Simulation summary

Ge (#227), ordered alloy with Pb on 1 of 16 Ge sites, Ge15Pb (F-43m), uncharged cell, pure shear stress on (111) along [11-2], other stresses zero by RPBE -> true shear stress (at 21% shear strain) 3.95 GPa, true shear stress (at 24.5% shear strain) 3.97 GPa, true shear stress (at 28% shear strain) 3.98 GPa, true shear stress (at 31.5% shear strain) 3.95 GPa, true shear stress (at 35% shear strain) 3.75 GPa
Zr (P63/mmc), in shear on (0001) along [2-1-10], other stresses relaxed by r2SCAN -> true shear stress (at 1.4% shear strain) 0.47 GPa, true shear stress (at 3.5% shear strain) 1.15 GPa, true shear stress (at 7% shear strain) 2.16 GPa, true shear stress (at 10.5% shear strain) 2.93 GPa, true shear stress (at 14% shear strain) 3.50 GPa, true shear stress (at 15.8% shear strain) 3.66 GPa
WC (#187), WC-type, (0001)[2-1-10] shear, other stress components relaxed by RPBE (remark: past the first instability in r2SCAN) -> true shear stress (at 17.5% shear strain) 39.0 GPa, true shear stress (at 21% shear strain) 41.0 GPa, true shear stress (at 22.9% shear strain) 41.5 GPa, true shear stress (at 24.5% shear strain) 41.2 GPa, true shear stress (at 26.2% shear strain) 39.9 GPa, true shear stress (at 28% shear strain) 37.5 GPa
Ag (#225), under (001)[110] shear, all other stress components relaxed by r2SCAN (remark: past the first instability in r2SCAN) -> true shear stress (at 14% shear strain) 4.31 GPa, true shear stress (at 17.5% shear strain) 4.62 GPa, true shear stress (at 21% shear strain) 4.64 GPa, true shear stress (at 24.5% shear strain) 4.51 GPa
W (#223), A15-type, sheared along [010] on the (001) plane, remaining stresses relaxed to zero by PBEsol -> true shear stress (at 21% shear strain) 20.4 GPa, true shear stress (at 24.5% shear strain) 22.2 GPa, true shear stress (at 28% shear strain) 22.6 GPa, true shear stress (at 31.5% shear strain) 22.8 GPa, true shear stress (at 35% shear strain) 22.9 GPa, true shear stress (at 38.5% shear strain) 22.7 GPa